Calculated properties

RPBE//r2SCAN+rVV10 gives the reaction B2H6(g) → BH3* + BH3(g) (dissociative adsorption) at two neighbouring top atoms (bare Si and bare Si) on Si(111) surface with its remaining dangling bonds terminated by H (1.15 nm² cell) (remark: r2SCAN+rVV10 missed its lab check on barriers; a lower path may exist; the products lie above the transition state; the saddle covers only part of the step) an activation barrier relative to the adsorbed state of 0.22 eV, a transition-state energy relative to the separated reactants of 0.35 eV and a ΔE‡_overall, largest rise from any state to a subsequent one, desorption step included of 0.85 eV. rev-vdW-DF2//r2SCAN+rVV10 gives the reaction O-Si(OEt)3* + H2O → O-Si(OH)(OEt)2* + EtOH (co-reactant's ligand exchange; following O-H* + Si(OEt)4 → O-Si(OEt)3* + EtOH; the grafted Si is bonded to one O of the surface) on amorphous SiO<sub>2</sub> with a surface OH concentration of 4.1 per nm² (1.45 nm² cell) (remark: r2SCAN+rVV10 missed its lab check on barriers; a higher saddle may lie on the way; a lower path may exist; one patch of a glass that a learned potential made) an activation barrier relative to the adsorbed state of 1.06 eV, a transition-state energy relative to the separated reactants of 0.60 eV and a reverse activation energy from the adsorbed products of 0.59 eV.